Calculated properties

We ran transition-state theory on rev-vdW-DF2//r2SCAN+rVV10 on HfCl4 adsorbed on W(110) with a (2×1) overlayer of 0.5 ML O in threefold hollow sites (1.13 nm² surface unit cell) (remark: not checked against measurements) and found that its Arrhenius activation energy of molecular desorption at 250 °C is 1.65 eV, its log10[k_des,mol (s⁻¹)] at 150 °C is -2.5, its log10[k_des,mol (s⁻¹)] at 250 °C is 1.3, its log10[k_des,mol (s⁻¹)] at 350 °C is 3.8 and its log10[k_des,mol (s⁻¹)] at 450 °C is 5.6. When C6H6 adsorbed on amorphous HfO2 surface bearing 6.7 OH groups per nm² (1.19 nm² surface unit cell) is calculated with transition-state theory on HSE06-D3(BJ)//r2SCAN+rVV10 (remark: not checked against measurements; one patch of a glass that a learned potential made), the Arrhenius activation energy of molecular desorption at 250 °C is 0.79 eV, the log10[k_des,mol (s⁻¹)] at 150 °C is 5.8, the log10[k_des,mol (s⁻¹)] at 250 °C is 7.6, the log10[k_des,mol (s⁻¹)] at 350 °C is 8.8 and the log10[k_des,mol (s⁻¹)] at 450 °C is 9.6. We ran transition-state theory on r2SCAN+rVV10 on BCl3 adsorbed on amorphous Al2O3 surface bearing 7.2 OH groups per nm² (1.11 nm² surface unit cell) (remark: not checked against measurements; includes a surface proton's move; one patch of a glass that a learned potential made; the slab has a lower form) and found that its Arrhenius activation energy of molecular desorption at 250 °C is 1.71 eV, its log10 of the pre-exponential factor for molecular desorption in s⁻¹ at 250 °C is 17.2, its log10[k_des,mol (s⁻¹)] at 150 °C is -3.2, its log10[k_des,mol (s⁻¹)] at 250 °C is 0.7, its log10[k_des,mol (s⁻¹)] at 350 °C is 3.3 and its log10[k_des,mol (s⁻¹)] at 450 °C is 5.2. We ran transition-state theory on optB88-vdW//r2SCAN+rVV10 on HfCl4 adsorbed on a full inhibitor layer of ethanol (bound by EtOH → C2H5O* + ½ H2; 5.7 per nm²), less one molecule per cell, on bare ruthenium(0001) (1.57 nm² surface unit cell) (remark: not checked against measurements; the inhibitors move aside, over an unknown barrier; with estimated vibrations) and found that its Arrhenius activation energy of molecular desorption at 250 °C is 2.22 eV, its log10[k_des,mol (s⁻¹)] at 150 °C is -8.9, its log10[k_des,mol (s⁻¹)] at 250 °C is -3.8 and its log10[k_des,mol (s⁻¹)] at 350 °C is -0.4. When trimethylaluminium adsorbed on Cu2O(100) with 5.6 bridging OH per nm² (a model of copper's native oxide) (1.43 nm² cell) is calculated with transition-state theory on optB88-vdW//r2SCAN+rVV10 (remark: not checked against measurements), the Arrhenius activation energy of molecular desorption at 250 °C is 1.22 eV, the log10[k_des,mol (s⁻¹)] at 150 °C is 3.4, the log10[k_des,mol (s⁻¹)] at 250 °C is 6.2, the log10[k_des,mol (s⁻¹)] at 350 °C is 8.1 and the log10[k_des,mol (s⁻¹)] at 450 °C is 9.4. We ran transition-state theory on ωB97M-V//r2SCAN+rVV10 on methanesulfonic acid adsorbed on SiOCH model surface of methylated a-SiO2 (2.8 Si-CH3/nm², 1.4 OH/nm²) (1.45 nm² surface unit cell) (remark: not checked against measurements; one patch of a glass that a learned potential made; the slab may have a lower form) and found that its Arrhenius activation energy of molecular desorption at 250 °C is 0.90 eV, its log10[k_des,mol (s⁻¹)] at 150 °C is 7.0, its log10[k_des,mol (s⁻¹)] at 250 °C is 9.0, its log10[k_des,mol (s⁻¹)] at 350 °C is 10.4 and its log10[k_des,mol (s⁻¹)] at 450 °C is 11.4. When butanal adsorbed on bare cobalt(0001) (0.84 nm² surface unit cell) is calculated with transition-state theory on rev-vdW-DF2//r2SCAN+rVV10 (remark: this method missed its lab check on desorption), the Arrhenius activation energy of molecular desorption at 250 °C is 0.95 eV, the log10[k_des,mol (s⁻¹)] at 150 °C is 6.7, the log10[k_des,mol (s⁻¹)] at 250 °C is 8.9, the log10[k_des,mol (s⁻¹)] at 350 °C is 10.4 and the log10[k_des,mol (s⁻¹)] at 450 °C is 11.4. When dicarbonyl(cyclopentadienyl)(ethyl)ruthenium adsorbed on a full inhibitor layer of acetic acid (bound by AcOH + NH2* → C2H3O2* + NH3; 4.3 per nm²), less one molecule per cell, on amorphous Si3N4 with 4.3 NH2 and 4.3 NH per nm² (1.16 nm² cell) is calculated with transition-state theory on ωB97M-V//r2SCAN+rVV10 (remark: not checked against measurements; one patch of a glass that a learned potential made; the slab has a lower form; with estimated vibrations), the Arrhenius activation energy of molecular desorption at 250 °C is 0.83 eV, the log10[k_des,mol (s⁻¹)] at 150 °C is 8.1, the log10[k_des,mol (s⁻¹)] at 250 °C is 10.0 and the log10[k_des,mol (s⁻¹)] at 350 °C is 11.2. When MoF6 adsorbed on a full inhibitor layer of butylphosphonic acid (bound by BuPO3H2 → PC4H10O3* + ½ H2; 5.6 per nm²) on bare TiN(100) (1.78 nm² cell) is calculated with transition-state theory on rev-vdW-DF2//r2SCAN+rVV10 (remark: not checked against measurements; the adsorbed precursor is ionized, so this holds only at about one per cell; with estimated vibrations), the Arrhenius activation energy of molecular desorption at 400 °C is 0.81 eV, the log10[k_des,mol (s⁻¹)] at 250 °C is 7.5, the log10[k_des,mol (s⁻¹)] at 400 °C is 9.2 and the log10[k_des,mol (s⁻¹)] at 550 °C is 10.3. When ethanol adsorbed on amorphous Ta2O5 surface bearing 4.7 OH groups per nm² (1.27 nm² surface unit cell) is calculated with transition-state theory on ωB97M-V//r2SCAN+rVV10 (remark: not checked against measurements; one patch of a glass that a learned potential made; the slab has a lower form), the Arrhenius activation energy of molecular desorption at 250 °C is 1.12 eV, the log10[k_des,mol (s⁻¹)] at 150 °C is 3.7, the log10[k_des,mol (s⁻¹)] at 250 °C is 6.2, the log10[k_des,mol (s⁻¹)] at 350 °C is 8.0 and the log10[k_des,mol (s⁻¹)] at 450 °C is 9.2. When RuO4 adsorbed on a full inhibitor layer of acetic acid (bound by AcOH → C2H3O2* + ½ H2; 6.7 per nm²), less one molecule per cell, on bare Cu(111) (1.48 nm² cell) is calculated with transition-state theory on r2SCAN+rVV10 (remark: not checked against measurements; the inhibitors move aside, over an unknown barrier; with estimated vibrations), the Arrhenius activation energy of molecular desorption at 250 °C is 2.44 eV, the log10 of the pre-exponential factor for molecular desorption in s⁻¹ at 250 °C is 17.0, the log10[k_des,mol (s⁻¹)] at 150 °C is -12.0, the log10[k_des,mol (s⁻¹)] at 250 °C is -6.5 and the log10[k_des,mol (s⁻¹)] at 350 °C is -2.7. We ran transition-state theory on r2SCAN+rVV10 on HfI4 adsorbed on bare molybdenum(110) (1.12 nm² surface unit cell) and found that its Arrhenius activation energy of molecular desorption at 250 °C is 5.59 eV, its log10 of the pre-exponential factor for molecular desorption in s⁻¹ at 250 °C is 17.6, its log10[k_des,mol (s⁻¹)] at 150 °C is -49.0, its log10[k_des,mol (s⁻¹)] at 250 °C is -36.3, its log10[k_des,mol (s⁻¹)] at 350 °C is -27.6 and its log10[k_des,mol (s⁻¹)] at 450 °C is -21.4. When Mo(CO)6 adsorbed on bare cubic TaN(100), distorted (1.54 nm² surface unit cell) is calculated with transition-state theory on rev-vdW-DF2//r2SCAN+rVV10 (remark: not checked against measurements; a structure isn't fully relaxed; its electronic state is in doubt; the ideal slab's distortion is peculiar to this cell), the Arrhenius activation energy of molecular desorption at 250 °C is 2.91 eV, the log10[k_des,mol (s⁻¹)] at 150 °C is -12.8, the log10[k_des,mol (s⁻¹)] at 250 °C is -6.1, the log10[k_des,mol (s⁻¹)] at 350 °C is -1.6 and the log10[k_des,mol (s⁻¹)] at 450 °C is 1.6. When butanethiol adsorbed on amorphous Si2N2O with 1.7 NH2, 3.4 OH and 3.4 NH per nm² (1.18 nm² cell) is calculated with transition-state theory on HSE06-D3(BJ)//r2SCAN+rVV10 (remark: not checked against measurements; one patch of a glass that a learned potential made; the slab has a lower form), the Arrhenius activation energy of molecular desorption at 250 °C is 0.70 eV, the log10[k_des,mol (s⁻¹)] at 150 °C is 8.7, the log10[k_des,mol (s⁻¹)] at 250 °C is 10.3, the log10[k_des,mol (s⁻¹)] at 350 °C is 11.4 and the log10[k_des,mol (s⁻¹)] at 450 °C is 12.1. When PH3 adsorbed on bare Si(100), with buckled dimers (p(2×2)) (1.18 nm² cell) is calculated with transition-state theory on r2SCAN+rVV10, the Arrhenius activation energy of molecular desorption at 250 °C is 1.16 eV, the log10 of the pre-exponential factor for molecular desorption in s⁻¹ at 250 °C is 15.6, the log10[k_des,mol (s⁻¹)] at 150 °C is 1.8, the log10[k_des,mol (s⁻¹)] at 250 °C is 4.4, the log10[k_des,mol (s⁻¹)] at 350 °C is 6.2 and the log10[k_des,mol (s⁻¹)] at 450 °C is 7.5. When MoO2Cl2 adsorbed on a full inhibitor layer of aniline (bound by aniline + OH* → C6H6N* + H2O; 2.7 per nm²) on amorphous MoO3 surface bearing 4.1 OH groups per square nanometer, a model of the native oxide on Mo metal (1.46 nm² surface unit cell) is calculated with transition-state theory on r2SCAN+rVV10 (remark: not checked against measurements; one patch of a glass that a learned potential made; with estimated vibrations), the Arrhenius activation energy of molecular desorption at 400 °C is 0.81 eV, the log10 of the pre-exponential factor for molecular desorption in s⁻¹ at 400 °C is 18.1, the log10[k_des,mol (s⁻¹)] at 250 °C is 10.3, the log10[k_des,mol (s⁻¹)] at 400 °C is 12.0 and the log10[k_des,mol (s⁻¹)] at 550 °C is 13.1.